GeSi3 (P21/m), P = 1.5 GPa | Tersoff (force field) | lowest optical phonon at the zone centre (negative if imaginary) 127.5 cm⁻¹
rhombohedral nickel(II) sulfide | PBEsol | density 5.703 g/cm³ | mean distance to the nearest neighbour 2.211 Å | lattice constant a 9.415 Å | lattice constant c 3.098 Å | mean distance from the S site to its 5 nearest neighbours 2.265 Å; vs experimental value: density = 5.3 g/cm³ (millerite), a = 9.591, c = 3.145 Å (millerite)